B2Co2Ta (space group I4/mmm) by HSE03 → elastic stiffness c33 584.3 GPa, elastic stiffness c44 233.4 GPa, Poisson's ratio (Voigt–Reuss–Hill average) 0.228, v_L (polycrystal) 7.322 km/s, polycrystalline shear wave velocity 4.348 km/s, θ_D from elastic constants 679.2 K
Ba3FGaO4 (space group I4/mcm) by DFT (PBEsol) → elastic stiffness c33 149.7 GPa, elastic stiffness c44 48.44 GPa, Poisson's ratio (Voigt–Reuss–Hill average) 0.295, v_L (polycrystal) 4.685 km/s, polycrystalline shear wave velocity 2.526 km/s, θ_D from elastic constants 329.2 K